bare Co(0001), surface Co atom (bonded to 9 Co, and to Si and Cl of the adsorbate; 0.1 Å above the adsorbate-free surface's top heavy atom) beside reacted SiHCl3 (split into Cl2Si (on Co), H (on Co) and Cl (on Co)), coverage 1.19 per nm² by RPBE ΔSCF on r2SCAN+rVV10 geometries (remark: its lab check passed, but had no case like this; other products may be lower; about the mean of a spin-split line) → Co 2p3/2 CLS relative to the substrate component -0.17 eV